Computed values

PBEsol gives orthorhombic La4Zn4Ge2InSn in Imm2, orthorhombic an atomic volume of 23.9 A^3/atom.

HSE06 predicts that Ti3WCo2 in P4/mmm has an atomic volume of 13.9 A^3/atom.